PET-OMat-S (machine-learned potential) run on Cd6S5Te (Cm) finished: formation energy from the elements = -0.6 eV per atom
PBEsol+D3(BJ) run on NaAgPbCdCl6 (R3) (remark: doubtful: it includes the strain energy of another functional's geometry) finished: formation energy from the elements = -1.2 eV per atom
AM05 run on Ta3CrRu4 (Im-3m) finished: formation energy from the elements = -0.2 eV per atom
r²SCAN+D4 run on Cd3HgSe3Te2Zn (Cm) (remark: doubtful: it includes the strain energy of another functional's geometry) finished: formation energy from the elements = -0.6 eV per atom
PET-OMat-S (machine-learned potential) run on RuSn2 intermetallic (I4/mcm) finished: formation energy from the elements = -0.1 eV per atom
r2SCAN run on hafnium gallium arsenide Hf2GaAs3 (P-4m2) finished: formation energy from the elements = -0.8 eV per atom
LDA run on Zr2WIn (P4/mmm) finished: formation energy from the elements = -0.2 eV per atom
r2SCAN run on LiFeBr4 (I-4) finished: formation energy from the elements = -1.2 eV per atom
AM05 run on Ba3Sr2CaF6 (C2/m) (remark: doubtful: it includes the strain energy of another functional's geometry) finished: formation energy from the elements = -2.8 eV per atom
PET-OMAD-S (machine-learned potential) run on Ca2AgAlTe4 (I-42m) finished: formation energy from the elements = -0.8 eV per atom
rSCAN run on Be4OTe3 (P-43m) (remark: doubtful: it includes the strain energy of another functional's geometry) finished: formation energy from the elements = -0.7 eV per atom
PET-OMat-S (machine-learned potential) run on titanium silver indium nitride Ti4AgInN2 (P-6m2) finished: formation energy from the elements = -1.0 eV per atom
SCAN+rVV10 run on As5Mo6P (P-62m) finished: formation energy from the elements = -0.3 eV per atom
PBEsol run on scandium silver selenide ScAgSe2 (P2/m) finished: formation energy from the elements = -1.1 eV per atom
PET-OMat-S (machine-learned potential) run on Cl3GeNa (R3c) finished: formation energy from the elements = -1.4 eV per atom
WC run on thallium sodium iridium fluoride Tl2NaIrF6 (Fm-3m) (remark: doubtful: it includes the strain energy of another functional's geometry) finished: formation energy from the elements = -1.8 eV per atom
LDA run on CMoN3Zr3 (Amm2) (remark: doubtful: it includes the strain energy of another functional's geometry) finished: formation energy from the elements = -1.5 eV per atom
r²SCAN-L run on Ge2PtS6 (C2/m) (remark: doubtful: it includes the strain energy of another functional's geometry) finished: formation energy from the elements = -0.4 eV per atom
PBEsol run on Ag2Pd3Sn2 intermetallic (R3m) finished: formation energy from the elements = -0.4 eV per atom
PET-OMAD-S (machine-learned potential) run on Al3P2Sb (Cm) finished: formation energy from the elements = -0.4 eV per atom
LDA run on As3Ga3InSb (P3m1) finished: formation energy from the elements = -0.2 eV per atom
LDA run on Zr2AuCu (I4/mmm) finished: formation energy from the elements = -0.3 eV per atom
LDA run on BaCuGe3 (I4mm) (remark: doubtful: it includes the strain energy of another functional's geometry) finished: formation energy from the elements = -0.4 eV per atom
rVV10 run on S3Se3Sn2V (R3) finished: formation energy from the elements = -0.5 eV per atom